DFT results

compound, space group, system, functional, remark, result
CuAt, "F-43m, cubic", -, r2SCAN, -, computed energy gap 0.5 eV
TiAg3, "P63/mmc, hexagonal", biaxially strained by +2% in the (0001) plane, PBEsol+SOC, -, total magnetic moment per atom 0.2 μB per atom
AsSb3Se3Te3, "Pm, monoclinic", -, rVV10, without LO-TO splitting, highest phonon wavenumber at q = 0 (without LO–TO splitting) 186 cm⁻¹
Ba2SeS2, "C2/m, monoclinic", -, rMGGAC, -, computed minimum vertical band gap 2.323 eV